Within r2SCAN meta-GGA, a Ge dangling bond backed by two Ge and one O, with the dangling-bond Ge swapped for Sb, near the Al2O3 interface on Ge(001) (distance from interface 1 0.8 Å, within Ge, upper (001) face adjoining Al2O3) (remark: one site in one model; shallow levels aren't counted) is found to have a stable charge across the gap of Ge of 0.00 e.

Within r2SCAN meta-GGA, oxygen vacancy (V_O) in the vicinity of the GeO2/Ge(111) interface (2-coordinated site (all Ge) in amorphous GeO2, 1.4 Å away from interface 1) (remark: one site in one model; shallow levels aren't counted) is found to have a stable charge across the gap of Ge of 0.00 e.

a Ge vacancy near the interface of HfO2 on Ge(001) (0.5 Å into the Ge from interface 1, the upper (001) face of Ge against HfO2, at a site bonded to 2 Ge + 2 O) was studied in TASK (remark: one site in one model; shallow levels aren't counted; includes a wider rearrangement of the stack), where its stable charge across the gap of Ge equals 0.00 e.